Simulation summary

| Crystal | System | Functional | Remark | Gallium 2p3/2 core-level binding-energy shift relative to gas-phase TEG Ga bonded to 3 C [eV] |
|---|---|---|---|---|
| hydroxylated (111) surface of bixbyite-type In2O3 with a bridging OH coverage of 3.4 nm⁻² | Ga atom (in C2H6GaO; bonded to O and C, and to 2 O of the surface) of the adsorbed product of the step O-GaEt2* + H2O → O-GaEt(OH)* + C2H6 (earlier: GaEt3 binds at O-H and loses Et as C2H6), coverage 0.56 per nm² | HSE06 ΔSCF on r²SCAN+rVV10 geometries | not checked against measurements; the product may have lower forms | -1.25 |